crystal & space group & system & method & result \\
\hline
Na$_{2}$TlNbO$_{4}$ & No. 121 & +2% biaxial strain parallel to (110) & HSE06 & lattice constant a 5.866 Å; lattice constant c 8.040 Å; density 4.893 g/cm³; mean distance to the nearest neighbour 2.089 Å; shortest distance from Tl to its first shell of neighbours 2.797 Å; longest distance from Tl to its first shell of neighbours 3.406 Å \\
C$_{2}$H$_{6}$Hg & No. 14 & under an applied pressure of 2 GPa & r2SCAN+D3(BJ) & theoretical smallest direct gap 4.397 eV \\